Computed values

| formula | space group | case | method | remark | result |
|---|---|---|---|---|---|
| Al4GeSiO10 | Amm2, orthorhombic | neutral V_Al (site 1 of 2), periodic cell with 48 atoms | r²SCAN+D3(BJ) | - | theoretical max. energy gap near EF 3.795 eV |
| ZnTlCl3 | C2/m, monoclinic | neutral V_Tl, periodic cell with 30 atoms | LDA | doubtful: the moment doesn't fit the electron count, so bands are partly filled on this k-mesh | net spin magnetisation per cell 0.867 μB; highest spin moment of any atom 0.217 μB |
| CuIn2S2Se2 | C2 | neutral Se-on-Cu antisite, 35-atom cell | PBEsol | - | DOS near EF (about ±0.4 eV) 0.451 states/eV per atom |
| In2AuAg3MgCa | Cm, monoclinic | - | PET-OMat-S (machine-learned potential) | doubtful | mean atomic volume 20.6 Å³ per atom |